Simulation summary

orthorhombic CsCdCrF6 [Imma, orthorhombic]; PBE+U; largest spin moment on one atom 2.900 μB